HSE06 run on Pb₅Se₂Te₃(100) surface (Immm), 4.4 Å thick (remark: doubtful: the cells may differ in a second way, such as a distortion that only some of them made, so their differences needn't come from the stated change) finished: calculated VBM–CBM gap = 1.53 eV